Simulation summary

Task: estimate the HSE06 with spin–orbit coupling result for conduction-band electrons in selenium disulfide (SeS₂) (P1).
Answer: thermopower at 900 K for a doping level of 1e+18 cm⁻³ -687 μV K⁻¹, thermopower at 900 K for a doping level of 1e+19 cm⁻³ -489 μV K⁻¹, thermopower at 900 K for a doping level of 1e+20 cm⁻³ -298 μV K⁻¹ and thermopower at 900 K for a doping level of 1e+21 cm⁻³ -137 μV K⁻¹